At the r2SCAN+rVV10 level, polar o-Hf0.5Zr0.5O2 co-doped on the cation sublattice with Ge (6.25%) and Ce (6.25%) (unstressed, disorder represented by a single Hf14Zr14Ge2Ce2O64 quasirandom cell) shows an effective coordination number of Ge of 5.6, a mean bond length of Ge of 1.930 Å, an effective coordination number of Hf of 6.6, a mean bond length of Hf of 2.124 Å, an effective coordination number of Zr of 6.5 and a mean bond length of Zr of 2.137 Å.